At the mBEEF level, a neutral Ni interstitial in Ni3Cu3S8 [R-3m] (28-atom cell) shows a mean density of states in a window of roughly ±0.4 eV centred on EF of 0.628 states/eV per atom. At the hybrid DFT (HSE06) level, a neutral Ta-on-Sb antisite in TaPd9Sb2 [P4/mmm] (24-atom cell) shows a mean density of states in a window of roughly ±0.4 eV centred on EF of 0.395 states/eV per atom. At the DFT (PBEsol) level, Ti3Rh2NiGaAl2 [Amm2, orthorhombic] (remark: doubtful: the average over energy may be far from the value at the Fermi level itself, and can even change the other way) shows a mean density of states in a window of roughly ±0.4 eV centred on EF of 0.573 states/eV per atom. At the DFT-LDA level, In_Si (site 2 of 4) in HfTi4Mo3Si8 [Pmm2, orthorhombic] (1 of 16 replaced) shows a mean density of states in a window of roughly ±0.4 eV centred on EF of 0.609 states/eV per atom. According to DFT (PBEsol), a neutral Cr-on-As antisite in SrCr2As2 [I4/mmm] (25-atom cell) (remark: not the ground state; doubtful) has a mean density of states in a window of roughly ±0.4 eV centred on EF of 0.912 states/eV per atom, a spin polarization P close to the Fermi level of 7.61 %, a net magnetic moment of the simulation cell (spin only) of 13.55 Bohr magnetons and a highest spin magnetic moment among all atomic sites of 2.206 Bohr magnetons. According to MS-PBEl, V_O (q = 0) in CrSnO2 [R-3m, rhombohedral] (28-atom supercell) has a mean density of states in a window of roughly ±0.4 eV centred on EF of 0.150 states/eV per atom, a spin polarization P close to the Fermi level of 3.30 %, a net magnetic moment of the simulation cell (spin only) of 20.57 Bohr magnetons and a highest spin magnetic moment among all atomic sites of 2.894 Bohr magnetons. At the hybrid DFT (HSE06) level, In_Hf in Hf3Zn3N [Fd-3m, cubic] (1 of 12 replaced) shows a mean density of states in a window of roughly ±0.4 eV centred on EF of 0.442 states/eV per atom. According to rMS-RPBEl, MoW2Al3O12 [C2/m, monoclinic] (remark: doubtful: the cells may differ in a second way, such as a distortion that only some of them made, so their differences needn't come from the stated change) has a mean density of states in a window of roughly ±0.4 eV centred on EF of 0.173 states/eV per atom. At the hybrid DFT (HSE06) level, V_Ag (q = 0) (site 3 of 3) in Pd3Ag2Al [C2/m, monoclinic] (36-atom supercell) shows a mean density of states in a window of roughly ±0.4 eV centred on EF of 0.213 states/eV per atom. According to DFT (PBEsol), Hf_Sc in ScPt2Ag [I4/mmm, tetragonal] (1 of 8 replaced) has a mean density of states in a window of roughly ±0.4 eV centred on EF of 0.357 states/eV per atom. According to hybrid DFT (HSE06), Al_Ge (site 2 of 3) in scandium digermanide [C2/c, monoclinic] (1 of 32 replaced) has a mean density of states in a window of roughly ±0.4 eV centred on EF of 0.328 states/eV per atom. At the DFT-LDA level, a neutral Ni vacancy (site 2 of 3) in Ni6Sb [P4/mmm] (28-atom cell) shows a mean density of states in a window of roughly ±0.4 eV centred on EF of 1.448 states/eV per atom, a spin polarization P close to the Fermi level of -23.49 %, a net magnetic moment of the simulation cell (spin only) of 6.045 Bohr magnetons and a highest spin magnetic moment among all atomic sites of 0.499 Bohr magnetons.